First-principles data

When the monoclinic indium niobate(001) surface (5.1 Å film) is calculated with r²SCAN, the conduction band minimum below the vacuum level is 4.06 eV.
We ran r²SCAN+rVV10 on the (100) surface of Ca2SnO4 (Pbam) (11.5 Å film) and found that its conduction band minimum below the vacuum level is 3.70 eV.